α-aluminum(III) oxide (R-3c), nitrogen replacing oxygen adjacent to a hydrogen interstitial, charge -1, spin 1/2, about C1 symmetry, nucleus: Al with 6 O at 1.88 to 1.97 Å and 1 H at 1.93 Å, 1.93 Å from the atom with the most spin / PBEsol on HSE06 geometries (remark: this charge is never the stable one; the isotropic part lacks core polarization) / isotropic ²⁷Al HFCC -14.4 MHz / axial part b of the aluminum-27 hyperfine interaction (A∥ = A_iso + 2b) 3.56 MHz